Computed values

- beta-Ga2O3 in C2/m, Ge on Ga's site next to a vacancy of Ga, charge 0, spin 1, on the Ga site with 4 O at a mean 1.84 Å and the Ga site with 4 O at a mean 1.84 Å, about C2h symmetry, nucleus: Ga with 6 O at 1.92 to 2.11 Å, 3.47 Å from the atom with the most spin, mean of 2 alike: HSE06 ⁶⁹Ga quadrupole coupling constant 13.0 MHz, EFG asymmetry parameter η 0.05, ∫(ρ↑ − ρ↓) dV over the atom's Voronoi cell -0.001 electrons
- GaN(10-10), with one NH2 on each top Ga and one H on each top N, reaction N-GaMe2* + NH3 → N-GaMe(NH2)* + CH4 (co-reactant's ligand exchange; following N-H* + GaMe3 → N-GaMe2* + CH4; the grafted Ga is bonded to one N and one NH2 of the surface), 0.99 nm² cell: transition-state theory on r²SCAN+rVV10 (remark: this method missed its lab check on barriers) log₁₀ of the rate of crossing the barrier from the gas, per free site, in s⁻¹, at p = 1 Torr and T = 100 °C -17.0, log₁₀ of the rate of crossing the barrier from the gas, per free site, in s⁻¹, at p = 1 Torr and T = 200 °C -12.6, log₁₀ of the rate of crossing the barrier from the gas, per free site, in s⁻¹, at p = 1 Torr and T = 300 °C -9.7, log₁₀ of the rate of crossing the barrier from the gas, per free site, in s⁻¹, at p = 1 Torr and T = 400 °C -7.7, log10 of the rate coefficient in s⁻¹ for crossing the barrier out of the adsorbed state at 100 °C -12.6, log10 of the rate coefficient in s⁻¹ for crossing the barrier out of the adsorbed state at 200 °C -7.1
- amorphous In-Ga-Zn oxide (In:Ga:Zn = 3:1:2), O atom (bonded to 2 In and 2 Zn; 2.58 Å from the defect) at an O vacancy holding one H (charge -1; as H on metal; the missing O was bonded to 3 In and 1 Zn; nearest metals In at 1.7 Å, In at 2.1 Å, In at 2.5 Å, In at 2.7 Å and Zn at 3.7 Å): r2SCAN (remark: such values missed their lab check; a learned potential made the glass; it may ionize in a larger cell; metals trap two of the electrons, and in HSE06 such forms are almost never as stable as charge +1) oxygen-17 quadrupolar coupling C_Q -0.96 MHz, EFG asymmetry parameter η 0.79
- MnP-type NiSi, Co-on-Ni substitution (Co_{Ni}): PBEsol (remark: not checked against measurements) trace of the relaxation volume tensor -0.7 Å3, strain derivative of the formation energy under tensile biaxial strain in the (001) plane 34 meV/%, formation energy change per unit tensile strain under [100] uniaxial stress 2 meV/%
- gaseous AsCl2(NCO), name: dichloro(isocyanato)arsine: PBE0-D3(BJ)//ωB97X-D3(BJ) (remark: not checked against measurements) first vertical ionization energy 10.86 eV, adiabatic ionisation energy 10.09 eV, EA (vertical) 0.18 eV, adiabatic electron affinity (EA_a) 1.90 eV, vertical detachment energy of the anion 3.75 eV
- Ru(0001) (clean surface), Ti atom (in ClTi; bonded to Cl, and to 3 Ru of the surface) of the adsorbed product of the step TiCl2* → TiCl* + Cl* (earlier: TiCl4 dissociates at its bond to Cl, then the fragment gives Cl to the face), at a coverage of 0.99/nm²: RPBE ΔSCF on r²SCAN+rVV10 geometries (remark: not checked against measurements; the product may have lower forms; less sure for a transition metal in a compound) Ti 2p3/2 CLS relative to Ti coordinated to 4 Cl in an isolated TiCl4 molecule, with the pre-adsorption surface work function added -5.57 eV
- (111) surface of silicon with one Cl atop every top-layer Si atom, etch step (*Si)SiCl3 → *SiCl + SiCl2(g) (SiCl2 leaving; once the site has reacted with 2 HCl), surface area of 1.15 nm² per cell: HSE06-D3(BJ)//r²SCAN+rVV10 with a CCSD(T) cluster correction (remark: r2SCAN+rVV10 missed its lab check on desorption; includes the strain of a crowded layer) reaction energy including product desorption 0.37 eV, reaction energy of the product desorption step 0.37 eV
- a-SiO2 with a surface OH coverage of 4.1 per nm², reaction PH3 → PH2* + H* (with the H going to the surface's O, opening one of the surface's Si-O bonds), A = 1.45 nm² per cell: r²SCAN+rVV10 (remark: this method missed its lab check on barriers; one patch of a glass that a learned potential made; the slab has a lower form) reaction barrier from the adsorbed state 2.40 eV, transition-state energy relative to the separated reactants 1.92 eV